First-principles data

formula  symmetry  method  result
Pd2 Rh1 Sb1  F-43m  r²SCAN  Pd 4d orbital occupancy per atom 9.4; band center ε_4d − E_F of occupied Pd states -2.96 eV; Rh 4d orbital occupancy per atom 8.5; band center ε_4d − E_F of occupied Rh states -2.39 eV; Sb 5s orbital occupancy per atom 1.5; band center ε_5s − E_F of occupied Sb states -10.64 eV
HoWO4Cl  C2/m  r²SCAN  electron band mass 1.40 m₀
Co1 Cs1 H6 Mg1  P312  r²SCAN  average Bader charge of Cs 0.83 e; average Bader charge of Mg 1.67 e; average Bader charge of Co 0.41 e; average Bader charge of H -0.48 e
Ni2 Sc1 Zn4  I4/mmm  r²SCAN  abs. cross section per particle volume (small sphere in water, 400–700 nm) 16 μm²/μm³; abs. cross section per particle volume (small sphere in water, 700–1350 nm) 5.5 μm²/μm³
Fe4 Ir1 Mn1 Si2  P-4m2  r²SCAN  Mn 3d orbital occupancy per atom 6.0; band center ε_3d − E_F of occupied Mn states -2.26 eV; Fe 3d orbital occupancy per atom 6.8; band center ε_3d − E_F of occupied Fe states -2.60 eV; Ir 5d orbital occupancy per atom 8.2; band center ε_5d − E_F of occupied Ir states -4.02 eV
olivine-type NaGdGeO4  -  r²SCAN  V_zz at the Na nucleus 1.18 ×10²¹ V/m²; electric field gradient asymmetry η at the sodium nucleus 0.27; magnitude of e²qQ/h at the Na site 2.96 MHz; highest Na NQR frequency 1.50 MHz; V_zz at the Gd nucleus 16.1 ×10²¹ V/m²; electric field gradient asymmetry η at the gadolinium nucleus 0.41
As5 Ge1 La8  I-4  r2SCAN+rVV10  ρλ product along the least favorable axis 25.4 ×10⁻¹⁶ Ω m²
Ba3YBi2O9  P-3m1  r²SCAN  V_zz at the Y nucleus -1.77 ×10²¹ V/m²; electric field gradient asymmetry η at the yttrium nucleus 0.00; V_zz at the Bi nucleus -4.82 ×10²¹ V/m²; electric field gradient asymmetry η at the bismuth nucleus 0.00; magnitude of e²qQ/h at the Bi site 49.2 MHz; highest Bi NQR frequency 8.20 MHz
K3CePu2O9  Cm  r2SCAN shifted to the HSE06 gap  refractive index in the long-wavelength limit 2.20; optical dielectric constant 4.85; refractive index at 589 nm 2.68; Δn (long-wavelength limit) 0.148; birefringence at 589 nm 0.769; direct absorption onset at α = 1 μm⁻¹ 2.17 eV
Ca3 Ni2 Sn7  Cmmm  r²SCAN  Bader volume averaged over Ca sites 15.0 Å3; Bader volume averaged over Ni sites 17.6 Å3; Bader volume averaged over Sn sites 29.9 Å3
Cd2 Tm1  P6/mmm  r²SCAN  unscreened Drude plasma energy 5.80 eV; lowest principal unscreened plasma frequency 5.12 eV; lowest plasmon energy 7.64 eV; Q_LSP (−ε′/ε″) at 633 nm 0.65; total solar absorptance of an opaque surface 39 %; T_vis of a 10 nm film 43 %
As2 C1 N1 Zr4  P-3m1  r²SCAN  abs. cross section per particle volume (small sphere in water, 400–700 nm) 15 μm²/μm³; abs. cross section per particle volume (small sphere in water, 700–1350 nm) 5.9 μm²/μm³
C2 Ca1 Rh1 Ru1  I-4m2  r²SCAN  optical dielectric constant (real part, 633 nm) 5.3; absorptive part ε_2 of the complex permittivity for 633 nm light 14
Al1 Au4 P10  R3m  r²SCAN  reflectance at 450 nm 42 %; reflectance at 550 nm 40 %; reflectance at 633 nm 37 %; reflectance at 650 nm 38 %
Ir1 Pd1 Rh2  R-3m  r²SCAN  Rh 4d orbital occupancy per atom 8.2; band center ε_4d − E_F of occupied Rh states -3.02 eV; Ir 5d orbital occupancy per atom 7.8; band center ε_5d − E_F of occupied Ir states -4.01 eV; Pd 4d orbital occupancy per atom 9.2; band center ε_4d − E_F of occupied Pd states -3.06 eV
Mo1 S4 Se2 W2  P3m1  r2SCAN + SOC  VB spin splitting 0.00 meV; energy separation of the spin-split conduction bands 4 meV